Calculated properties

[PBE] LiZnP, (110) film, about 14 Å thick, with Cu for the outermost Li: electron affinity (EA) = 4.11 eV
[PBE] AgTaS₃ (silver tantalum sulfide) [Cmcm], (110) slab, 13.2 Å thick film: electron affinity (EA) = 5.49 eV
[HSE06] GeSb₂S₂Te₂ [R3m], free-standing 2D crystal, 1L nanosheet (remark: doubtful): electron affinity (EA) = 3.68 eV
[r2SCAN+rVV10] O1-nickel dioxide, free-standing 2D crystal, 2-layer-thick film: electron affinity (EA) = 7.05 eV
[PBE] ordered SrZr₀.₅Ti₀.₅O₃(100) slab [I4/m], 11.4 Å thick film: electron affinity (EA) = 3.10 eV
[PBE+D3(BJ)] H2CdO2 [P-3m1], sheet, 1 layer: electron affinity (EA) = 2.20 eV
[PBE+D3(BJ)] Al₃NP₂(11-20) slab [P3m1], 5.4 Å thick film: electron affinity (EA) = 4.77 eV
[LDA] Pb2SnSSe2 [P3m1], (11-20) surface, 4.3 Å film: electron affinity (EA) = 3.78 eV